Formula	Space group	Theory	Film extinction coefficient at 248 nm	Film n at 248 nm
HfSiAs	P4/nmm, No. 129	r²SCAN, with independent particles	2.64	2.82
B35 CoSn	-	r²SCAN, with independent particles	2.66	2.24